Relaxed structures from a DFT study of Ti2AlC (P63/mmc); MAX-phase structure, in tension along [0001]

They can include metastable forms, forms that only their symmetry keeps from distorting, and reference structures, such as a clean host or a free molecule. Many lattices were held, and may come from another functional.

The crystal (Ti2AlC), relaxed in r2SCAN with its tensile strain held at 1% and its other strains free:
{"group": "P6_3/mmc", "cell": {"a": 3.05, "c": 13.849}, "sites": [["Al", "2c", "1/3", "2/3", 0.25], ["C", "2a", 0, 0, 0], ["Ti", "4f", "1/3", "2/3", 0.5831]]}

The crystal (Ti2AlC), relaxed in r2SCAN with its tensile strain held at 2.5% and its other strains free:
{"group": "P6_3/mmc", "cell": {"a": 3.044, "c": 14.055}, "sites": [["Al", "2c", "1/3", "2/3", 0.25], ["C", "2a", 0, 0, 0], ["Ti", "4f", "1/3", "2/3", 0.5824]]}

The crystal (Ti2AlC), relaxed in r2SCAN with its tensile strain held at 5% and its other strains free:
{"group": "P6_3/mmc", "cell": {"a": 3.035, "c": 14.398}, "sites": [["Al", "2c", "1/3", "2/3", 0.25], ["C", "2a", 0, 0, 0], ["Ti", "4f", "1/3", "2/3", 0.5813]]}

The crystal (Ti2AlC), relaxed in r2SCAN with its tensile strain held at 7.5% and its other strains free:
{"group": "P6_3/mmc", "cell": {"a": 3.026, "c": 14.741}, "sites": [["Al", "2c", "1/3", "2/3", 0.25], ["C", "2a", 0, 0, 0], ["Ti", "4f", "1/3", "2/3", 0.5802]]}

The crystal (Ti2AlC), relaxed in r2SCAN with its tensile strain held at 10% and its other strains free:
{"group": "P6_3/mmc", "cell": {"a": 3.017, "c": 15.084}, "sites": [["Al", "2c", "1/3", "2/3", 0.25], ["C", "2a", 0, 0, 0], ["Ti", "4f", "1/3", "2/3", 0.5792]]}

The crystal (Ti2AlC), relaxed in r2SCAN with its tensile strain held at 12.5% and its other strains free:
{"group": "P6_3/mmc", "cell": {"a": 3.006, "c": 15.426}, "sites": [["Al", "2c", "1/3", "2/3", 0.25], ["C", "2a", 0, 0, 0], ["Ti", "4f", "1/3", "2/3", 0.5783]]}

The crystal (Ti2AlC), relaxed in r2SCAN with its tensile strain held at 15% and its other strains free:
{"group": "P6_3/mmc", "cell": {"a": 2.996, "c": 15.769}, "sites": [["Al", "2c", "1/3", "2/3", 0.25], ["C", "2a", 0, 0, 0], ["Ti", "4f", "1/3", "2/3", 0.5773]]}

The crystal (Ti2AlC), relaxed in r2SCAN with its tensile strain held at 17.5% and its other strains free:
{"group": "P6_3/mmc", "cell": {"a": 2.991, "c": 16.112}, "sites": [["Al", "2c", "1/3", "2/3", 0.25], ["C", "2a", 0, 0, 0], ["Ti", "4f", "1/3", "2/3", 0.576]]}

The crystal (Ti2AlC), relaxed in r2SCAN with its tensile strain held at 20% and its other strains free:
{"group": "P6_3/mmc", "cell": {"a": 2.987, "c": 16.455}, "sites": [["Al", "2c", "1/3", "2/3", 0.25], ["C", "2a", 0, 0, 0], ["Ti", "4f", "1/3", "2/3", 0.5747]]}

The crystal (Ti2AlC), relaxed in r2SCAN with its tensile strain held at 25% and its other strains free:
{"group": "P6_3/mmc", "cell": {"a": 2.982, "c": 17.14}, "sites": [["Al", "2c", "1/3", "2/3", 0.25], ["C", "2a", 0, 0, 0], ["Ti", "4f", "1/3", "2/3", 0.5718]]}

The crystal (Ti2AlC), relaxed in r2SCAN with its tensile strain held at 22.5% and its other strains free:
{"group": "P6_3/mmc", "cell": {"a": 2.984, "c": 16.798}, "sites": [["Al", "2c", "1/3", "2/3", 0.25], ["C", "2a", 0, 0, 0], ["Ti", "4f", "1/3", "2/3", 0.5733]]}

The crystal (Ti2AlC), relaxed in r2SCAN with its tensile strain held at 27.5% and its other strains free:
{"group": "P6_3/mmc", "cell": {"a": 2.98, "c": 17.483}, "sites": [["Al", "2c", "1/3", "2/3", 0.25], ["C", "2a", 0, 0, 0], ["Ti", "4f", "1/3", "2/3", 0.5704]]}

The crystal (Ti2AlC), relaxed in PBEsol with its tensile strain held at 1% and its other strains free:
{"group": "P6_3/mmc", "cell": {"a": 3.033, "c": 13.775}, "sites": [["Al", "2c", "1/3", "2/3", 0.25], ["C", "2a", 0, 0, 0], ["Ti", "4f", "1/3", "2/3", 0.5829]]}

The crystal (Ti2AlC), relaxed in PBEsol with its tensile strain held at 2.5% and its other strains free:
{"group": "P6_3/mmc", "cell": {"a": 3.027, "c": 13.98}, "sites": [["Al", "2c", "1/3", "2/3", 0.25], ["C", "2a", 0, 0, 0], ["Ti", "4f", "1/3", "2/3", 0.5822]]}

The crystal (Ti2AlC), relaxed in PBEsol with its tensile strain held at 5% and its other strains free:
{"group": "P6_3/mmc", "cell": {"a": 3.017, "c": 14.321}, "sites": [["Al", "2c", "1/3", "2/3", 0.25], ["C", "2a", 0, 0, 0], ["Ti", "4f", "1/3", "2/3", 0.5811]]}

The crystal (Ti2AlC), relaxed in PBEsol with its tensile strain held at 7.5% and its other strains free:
{"group": "P6_3/mmc", "cell": {"a": 3.007, "c": 14.662}, "sites": [["Al", "2c", "1/3", "2/3", 0.25], ["C", "2a", 0, 0, 0], ["Ti", "4f", "1/3", "2/3", 0.5801]]}

The crystal (Ti2AlC), relaxed in PBEsol with its tensile strain held at 10% and its other strains free:
{"group": "P6_3/mmc", "cell": {"a": 2.996, "c": 15.003}, "sites": [["Al", "2c", "1/3", "2/3", 0.25], ["C", "2a", 0, 0, 0], ["Ti", "4f", "1/3", "2/3", 0.5793]]}

The crystal (Ti2AlC), relaxed in PBEsol with its tensile strain held at 12.5% and its other strains free:
{"group": "P6_3/mmc", "cell": {"a": 2.984, "c": 15.344}, "sites": [["Al", "2c", "1/3", "2/3", 0.25], ["C", "2a", 0, 0, 0], ["Ti", "4f", "1/3", "2/3", 0.5784]]}

The crystal (Ti2AlC), relaxed in PBEsol with its tensile strain held at 15% and its other strains free:
{"group": "P6_3/mmc", "cell": {"a": 2.975, "c": 15.685}, "sites": [["Al", "2c", "1/3", "2/3", 0.25], ["C", "2a", 0, 0, 0], ["Ti", "4f", "1/3", "2/3", 0.5773]]}

The crystal (Ti2AlC), relaxed in PBEsol with its tensile strain held at 17.5% and its other strains free:
{"group": "P6_3/mmc", "cell": {"a": 2.969, "c": 16.026}, "sites": [["Al", "2c", "1/3", "2/3", 0.25], ["C", "2a", 0, 0, 0], ["Ti", "4f", "1/3", "2/3", 0.5761]]}

The crystal (Ti2AlC), relaxed in PBEsol with its tensile strain held at 20% and its other strains free:
{"group": "P6_3/mmc", "cell": {"a": 2.965, "c": 16.367}, "sites": [["Al", "2c", "1/3", "2/3", 0.25], ["C", "2a", 0, 0, 0], ["Ti", "4f", "1/3", "2/3", 0.5747]]}

The crystal (Ti2AlC), relaxed in PBEsol with its tensile strain held at 25% and its other strains free:
{"group": "P6_3/mmc", "cell": {"a": 2.959, "c": 17.048}, "sites": [["Al", "2c", "1/3", "2/3", 0.25], ["C", "2a", 0, 0, 0], ["Ti", "4f", "1/3", "2/3", 0.5719]]}

The crystal (Ti2AlC), relaxed in PBEsol with its tensile strain held at 27.5% and its other strains free:
{"group": "P6_3/mmc", "cell": {"a": 2.957, "c": 17.389}, "sites": [["Al", "2c", "1/3", "2/3", 0.25], ["C", "2a", 0, 0, 0], ["Ti", "4f", "1/3", "2/3", 0.5704]]}

The crystal (Ti2AlC), relaxed in PBEsol with its tensile strain held at 22.5% and its other strains free:
{"group": "P6_3/mmc", "cell": {"a": 2.961, "c": 16.708}, "sites": [["Al", "2c", "1/3", "2/3", 0.25], ["C", "2a", 0, 0, 0], ["Ti", "4f", "1/3", "2/3", 0.5734]]}

The crystal (Ti2AlC), relaxed in RPBE with its tensile strain held at 1% and its other strains free:
{"group": "P6_3/mmc", "cell": {"a": 3.081, "c": 13.975}, "sites": [["Al", "2c", "1/3", "2/3", 0.25], ["C", "2a", 0, 0, 0], ["Ti", "4f", "1/3", "2/3", 0.5827]]}

The crystal (Ti2AlC), relaxed in RPBE with its tensile strain held at 2.5% and its other strains free:
{"group": "P6_3/mmc", "cell": {"a": 3.074, "c": 14.182}, "sites": [["Al", "2c", "1/3", "2/3", 0.25], ["C", "2a", 0, 0, 0], ["Ti", "4f", "1/3", "2/3", 0.582]]}

The crystal (Ti2AlC), relaxed in RPBE with its tensile strain held at 5% and its other strains free:
{"group": "P6_3/mmc", "cell": {"a": 3.066, "c": 14.528}, "sites": [["Al", "2c", "1/3", "2/3", 0.25], ["C", "2a", 0, 0, 0], ["Ti", "4f", "1/3", "2/3", 0.5809]]}

The crystal (Ti2AlC), relaxed in RPBE with its tensile strain held at 7.5% and its other strains free:
{"group": "P6_3/mmc", "cell": {"a": 3.056, "c": 14.874}, "sites": [["Al", "2c", "1/3", "2/3", 0.25], ["C", "2a", 0, 0, 0], ["Ti", "4f", "1/3", "2/3", 0.5798]]}

The crystal (Ti2AlC), relaxed in RPBE with its tensile strain held at 10% and its other strains free:
{"group": "P6_3/mmc", "cell": {"a": 3.047, "c": 15.22}, "sites": [["Al", "2c", "1/3", "2/3", 0.25], ["C", "2a", 0, 0, 0], ["Ti", "4f", "1/3", "2/3", 0.5789]]}

The crystal (Ti2AlC), relaxed in RPBE with its tensile strain held at 12.5% and its other strains free:
{"group": "P6_3/mmc", "cell": {"a": 3.035, "c": 15.566}, "sites": [["Al", "2c", "1/3", "2/3", 0.25], ["C", "2a", 0, 0, 0], ["Ti", "4f", "1/3", "2/3", 0.578]]}

The crystal (Ti2AlC), relaxed in RPBE with its tensile strain held at 15% and its other strains free:
{"group": "P6_3/mmc", "cell": {"a": 3.026, "c": 15.912}, "sites": [["Al", "2c", "1/3", "2/3", 0.25], ["C", "2a", 0, 0, 0], ["Ti", "4f", "1/3", "2/3", 0.5769]]}

The crystal (Ti2AlC), relaxed in RPBE with its tensile strain held at 17.5% and its other strains free:
{"group": "P6_3/mmc", "cell": {"a": 3.021, "c": 16.258}, "sites": [["Al", "2c", "1/3", "2/3", 0.25], ["C", "2a", 0, 0, 0], ["Ti", "4f", "1/3", "2/3", 0.5756]]}

The crystal (Ti2AlC), relaxed in RPBE with its tensile strain held at 25% and its other strains free:
{"group": "P6_3/mmc", "cell": {"a": 3.011, "c": 17.296}, "sites": [["Al", "2c", "1/3", "2/3", 0.25], ["C", "2a", 0, 0, 0], ["Ti", "4f", "1/3", "2/3", 0.5715]]}

The crystal (Ti2AlC), relaxed in RPBE with its tensile strain held at 27.5% and its other strains free:
{"group": "P6_3/mmc", "cell": {"a": 3.008, "c": 17.642}, "sites": [["Al", "2c", "1/3", "2/3", 0.25], ["C", "2a", 0, 0, 0], ["Ti", "4f", "1/3", "2/3", 0.5701]]}

The crystal (Ti2AlC), relaxed in RPBE with its tensile strain held at 20% and its other strains free:
{"group": "P6_3/mmc", "cell": {"a": 3.017, "c": 16.604}, "sites": [["Al", "2c", "1/3", "2/3", 0.25], ["C", "2a", 0, 0, 0], ["Ti", "4f", "1/3", "2/3", 0.5743]]}

The crystal (Ti2AlC), relaxed in RPBE with its tensile strain held at 22.5% and its other strains free:
{"group": "P6_3/mmc", "cell": {"a": 3.013, "c": 16.95}, "sites": [["Al", "2c", "1/3", "2/3", 0.25], ["C", "2a", 0, 0, 0], ["Ti", "4f", "1/3", "2/3", 0.5729]]}
